Computed values

NH2NH adsorbed on Ru(0001) precovered with 1.3 dmbd per nm², 1.59 nm² cell, dmbd: 2,3-dimethylbutadiene | rev-vdW-DF2 (remark: this method missed its lab check on clean surfaces) | reaction energy of formation from gaseous NH3 and gaseous H2: 0.28 eV
InGaZnO4 (IGZO) (P2/m, #10), O-site N, Ga and Zn ordered in rows, charge 0, spin 1/2, on the O site with 2 Ga and 2 Zn at a mean 2.03 Å, about Cs symmetry, nucleus: Ga with 4 O at 1.87 to 2.20 Å and 1 N at 1.92 Å, 1.92 Å from the atom with the most spin, mean of 2 alike | DFT-HSE06 (remark: the isotropic part lacks core polarization) | gallium-69 hyperfine parameter along the principal axis of weakest coupling: -120 MHz | middle principal value of A(⁶⁹Ga) by magnitude: -124 MHz | ⁶⁹Ga principal hyperfine coupling constant (largest in magnitude): -126 MHz
diamond cubic Si (Fd-3m), Sb on Si's site next to interstitial Si, charge 0, spin 1/2, about Cs symmetry, nucleus: Si with 4 Si at 2.29 to 2.44 Å, part of the defect, 3.05 Å from the atom with the most spin | DD-PBE0 on HSE06 geometries | local spin population from Voronoi analysis: 0.056 electrons
AlSb (aluminum antimonide), Al-site Si | r2SCAN+rVV10 (remark: this charge state isn't settled) | shortest Si–Sb bond length, q = 0: 2.65 Å | silicon displacement from the lattice site in the 0 charge state: 0.10 Å | shortest Si–Sb bond length, q = -1: 2.66 Å | silicon displacement from the lattice site in the -1 charge state: 1.75 Å
monoclinic hafnium oxide (P21/c, #14), pair made of Hf-site Sn and interstitial N, charge +3, atom: Sn with 6 O at 1.96 to 2.34 Å and 1 N at 2.29 Å, part of the defect | PBEsol ΔSCF on r2SCAN geometries (remark: such values missed their lab check, which had only other elements) | ΔE_B(Sn 3d) relative to Sn_Hf (q = 0): 0.65 eV
Cu segregated to the Σ3 (112)[1-10] coherent twin STGB in body-centred cubic Mo, on Mo sites, solute coverage 1.37 atoms/nm² | r2SCAN + Landauer transport (remark: this method missed its lab check on pure metals' clean boundaries; may not be converged) | additional specific resistance due to the solute: 0.057 fΩ m² | specific resistance: 0.717 fΩ m² | mean electron reflection probability: 46.3 % | Landauer G/A: 0.6447 ×10¹⁵ S/m²
a-SiO2 (4.1 OH/nm²), reaction O-H* + Hf(NMe2)4 → O-Hf(NMe2)3* + HNMe2 (Hf(NMe2)4 = tetrakis(dimethylamido)hafnium) at a full inhibitor layer of methanesulfonic acid (bound by MeSO3H + OH* → CH3SO3* + H2O; 3.4 per nm²), less one molecule per cell,, supercell area 1.45 nm², p_gas = 10 Pa | transition-state theory on r2SCAN+rVV10 (remark: not checked against measurements; an unconfirmed saddle; one patch of a glass that a learned potential made; the slab has a lower form; with estimated vibrations) | Arrhenius activation energy at 250 °C, relative to the adsorbed state: 0.06 eV | log10 of the forward prefactor in s⁻¹ at 250 °C, with the adsorbed state as the initial state: 13.1 | log10[k(250 °C)/s⁻¹] for the adsorbed precursor state reacting: 12.5 | log k_b (base 10, backward reaction, s⁻¹) at 250 °C: 10.0 | base-10 logarithm of the reactive sticking coefficient, 250 °C: -3.4
HCl-modified α-Al2O3(0001) (7.3 molecules/nm² adsorbed on the bare surface), reaction HCl(g) → HCl(surface, split or whole), 1.37 nm² supercell | rev-vdW-DF2//r2SCAN+rVV10 (remark: not checked against measurements; a rebuilt layer, which a real surface needn't reach) | integral reaction energy at this coverage, averaged from zero coverage: -1.45 eV | mean energy of reaction for raising the coverage from 5.1 per nm² to this value: -0.34 eV
I + Au system (two neutral atoms in free space), lowest-energy state found, zero impact parameter, as a function of c.m. collision energy | scalar-relativistic Hartree-Fock (remark: not checked against measurements) | r_min at 1000 eV: 0.777 Å | r_min at 3000 eV: 0.570 Å
the gas-phase dissociation SiCl4⁺ → SiCl3⁺ + Cl | ωB97M-V//ωB97X-D3(BJ) (remark: not checked against measurements) | energy of dissociation at 0 K: 1.11 eV
isolated Ru adatom on W(110) with 25% Mg in the top layer | r2SCAN+rVV10 (remark: the added element's arrangement is assumed) | nearest-neighbor W distance at the saddle point of the minimum-barrier hop: 2.21 Å | z_TS − z_top(clean) for the lowest-barrier hop: 1.24 Å | net Bader charge at the saddle point of the lowest-energy hopping path: -0.76 e | abs(m_s) of the adatom from Hirshfeld partitioning, saddle point of the lowest-barrier hop: 0.67 μ_B
gas-phase dissociative electron attachment e⁻ + isoprene → CH2CHCCH2 + CH3⁻, parent molecule: 2-methyl-1,3-butadiene | r2SCAN-D4//ωB97X-D3(BJ) (remark: not checked against measurements) | 0 K thermochemical threshold energy: 3.54 eV
W2N (ditungsten nitride) (I41/amd, #141), hydrogen atoms randomly occupying nitrogen lattice sites, defect-to-lattice-site ratio 6.2:100, corresponding to 19% of the nitrogen positions | r2SCAN on PBEsol geometries | g(E_F), electronic density of states per atom at the Fermi level: 0.42 states/(eV atom)
V + Tc system (two neutral atoms in free space), for the lowest state found, signed by the polarity of the technetium end | scalar-relativistic r2SCAN | dipole moment μ at an interatomic distance of 0.6 Å: -1.26 D | dipole moment μ at an interatomic distance of 0.7 Å: -1.76 D | dipole moment μ at an interatomic distance of 0.8 Å: -1.71 D | dipole moment μ at an interatomic distance of 0.9 Å: -2.03 D | dipole moment μ at an interatomic distance of 1 Å: -2.20 D | dipole moment μ at an interatomic distance of 1.1 Å: -2.06 D
HNEt2 adsorbed on bare Rh(111), coverage 1.01 per nm², intact | vdW-DF2 | length of the shortest adsorbate-to-surface N-Rh bond: 2.29 Å
SiBr2I2_ads → SiBrI2_ads + Br_ads on silicon-terminated tetragonal WSi2(112) | rev-vdW-DF2 (remark: this method missed its lab check) | saddle-point energy with respect to the gaseous reactant: -1.07 eV
amorphous Si3N4 with 4.3 F and 4.3 NH per nm², reaction HfCl4 → HfCl3* + Cl* (opening one of the surface's Si-N bonds), 1.16 nm² cell | r2SCAN+rVV10 (remark: not checked against measurements; its edge-sharing tetrahedra may be unusually reactive; one patch of a glass that a learned potential made; the slab has a lower form) | energy change of reaction from isolated reactants to adsorbed products: -0.46 eV
clean AlAs(110), band of the symmetric C-H stretch of CH3 bonded to C (3 modes per cell) at the reacting site after the step AsH2C(CH3)3(g) → AsHC(CH3)3* + H* (at two bonded surface atoms (bare Al and bare As)), 1.4 nm² surface cell | rev-vdW-DF2 (remark: the product may have lower forms) | average length of the stretching bonds: 1.106 Å
the gas-phase ion-pair formation e⁻ + Hf(MeCp)2 → Hf(MeCp)⁺ + MeCp⁻ + e⁻ | PBE0-D3(BJ)//ωB97X-D3(BJ) (remark: not checked against measurements; a ground state's spin is unsure) | 0 K thermochemical threshold energy: 8.81 eV